Simulation summary

Within PBEsol, monoclinic CuAl7 (C2/m, No. 12) is found to have a lattice parameter a of 12.08 Å, a cell parameter along the b axis of 2.826 Å and a c-axis length of 9.249 Å.
Within PET-OMat-S (machine-learned potential), a neutral selenium monovacancy (VSe) (site 3 of 3) in monoclinic Cd2Zn2SSe3 (Pm, No. 6) (32-atom cell, from the pure elements) is found to have a defect formation enthalpy ΔH_f of 3.02 eV.
hexagonal La2Zn6PbSi3 (P-6m2, No. 187) was studied in revTPSS, where its near-Fermi-level density of states (DOS, window half-width ≈ 0.4 eV) equals 0.457 states/eV per atom.
The (11-20) surface of wurtzite ZnS (P63mc) (3.8 Å film) was studied in HSE06@PBE, where its conduction band minimum below the vacuum level equals 2.95 eV. In experiments on ZnS (cubic, F-43m), the electron affinity is 3.9 eV (298 K).
Within PBE, a (001)-oriented film of NiSi (about 11 Å thick) is found to have a near-Fermi-level density of states (DOS, window half-width ≈ 0.2 eV) of 0.407 states/eV per atom.
Within HSE06, a neutral selenium monovacancy (VSe) (site 1 of 2) in trigonal Cd3S2Se (P3m1, No. 156) (36-atom cell) (remark: doubtful) is found to have a calculated gap between the highest occupied and lowest unoccupied levels of 1.729 eV.
Within PBE, the (0 1 0) orthorhombic FeCoB2 surface (Amm2, No. 38) (4.3 Å film) is found to have a net spin moment of 0.55 μB/atom.
Within PBEsol, a freestanding sheet of HfZrS2TeSe is found to have a vacuum work function of 5.28 eV.
Within PBE, trigonal Ba3Zn3As2TeO14 (P321, No. 150) is found to have a formation energy of -1.87 eV per atom.
Within LDA, a freestanding sheet of 2H-WSSe (2 layers) (remark: doubtful) is found to have an ionization potential (IP) of 5.91 eV.
Within MS2, an arsenic atom occupying a silicon lattice site (AsSi) in B20 CoSi (P2_13, No. 198) (1 in 16) (remark: doubtful: it includes the strain energy of another functional's geometry) is found to have a substitution energy E_sub of 1.13 eV.
Within PBE, a neutral copper monovacancy (VCu) in delafossite CuRhO2 (R-3m, No. 166) (under +3% of biaxial strain in the (0001) plane, 28-atom cell) is found to have a maximum local spin moment of 0.104 μB.
Within PW91, the (100) surface of Sr2Ca2SiGe (Pmn21) (7.4 Å film) is found to have a conduction band minimum below the vacuum level of 2.96 eV.
Within PBE+D3(BJ), monoclinic SnPtS4 (P2/m, No. 10) is found to have a cell volume per atom of 20.0 Å³/atom.
Within HSE06@PBE, tetragonal SiO2 (I-4, No. 82) is found to have a calculated max. energy gap near E_F of 7.562 eV and a calculated gap between the highest occupied and lowest unoccupied levels of 7.562 eV. In experiments on SiO2 (phase not stated), the band gap is 9.0 eV (300 K).
Within revPBE+D3(BJ), triclinic B4N2AsP (P1, No. 1) is found to have a near-Fermi-level density of states (DOS, window half-width ≈ 0.4 eV) of 0.146 states/eV per atom.